DFT results

- C4H6N4O4 in No. 148, at p = 2 GPa: rVV10 (remark: without LO-TO splitting) maximum zone-center phonon frequency (no LO-TO splitting) 3410 cm-1
- TiTaCo4Pt2 in No. 25: PET-OMat-S (machine-learned potential) (remark: without LO-TO splitting) maximum zone-center phonon frequency (no LO-TO splitting) 254 cm-1
- Pd3Ni2GeSi4 in No. 38: SevenNet-0 (machine-learned potential) (remark: doubtful: it relaxed to a cell whose proportions differ from the given one's by over 8%; without LO-TO splitting) maximum zone-center phonon frequency (no LO-TO splitting) 417 cm-1
- KLiTlP in R3m: PBEsol+D3(BJ) (remark: without LO-TO splitting) maximum zone-center phonon frequency (no LO-TO splitting) 464 cm-1